Simulation summary

- Ni3S (C2/m), +3.6% shear strain between [010] and [100]: SCAN+rVV10 theoretical bandgap 0.00 eV